Calculated properties

Si2ON2 [Cmc21], (010) surface, ending in 2 N over 2 Si by r2SCAN meta-GGA -> Δz of surface N (positive away from the slab center) 0.02 Å
FeB-type PtY, (100) facet, Y-terminated, with Pt beneath by r2SCAN meta-GGA -> Δz of surface Y (positive away from the slab center) -0.19 Å
BaSm2PtO5 [P4/mbm], Sm vacancy, in the growth that favours it most by r2SCAN with HSE06 band edges (remark: further charges may be stable) -> E_form (E_F at midgap) -0.55 eV
NbLaBa2O6 [C2/m, no. 12], substitutional Cr impurity at the Nb site (Cr_Nb) by r2SCAN with HSE06 band edges -> E_ZPL (electron capture, initial charge 0) 2.56 eV, lattice relaxation energy for electron capture by the 0 charge state 0.84 eV, average vibrational quantum for electron capture by a centre of charge 0 75 meV, lower-bound estimate of the Huang–Rhys parameter S for electron trapping in charge state 0 11.2, classical energy barrier to non-radiative electron capture by the defect in charge state 0 0.87 eV, PL peak position for radiative electron capture by the 0 charge state 1.72 eV
Al8Cu4Ca [I4/mmm, no. 139], (101) facet, terminated by a half-occupied layer of Al, with Al and Cu2Al2 beneath by r2SCAN meta-GGA -> WF 4.28 eV
AgLaBaSe2S [Cmcm, no. 63], vacant Se site (Vac_Se) by r2SCAN+rVV10 with HSE06 band edges (remark: further charges may be stable) -> unpaired electron count at charge +2 0.00, unpaired electron count at charge +1 1, unpaired electron count at charge 0 0.00
Pd2Ge0.762As0.238 [P-62m], random alloy by r2SCAN meta-GGA -> average Pd–Ge bond length 2.60 Å, average Pd–As bond length 2.61 Å
double perovskite MoCaSr2O6, (001) facet, terminated by 2 O, with CaMo beneath, from the bulk band edges by r2SCAN meta-GGA -> VBM depth below vacuum 6.06 eV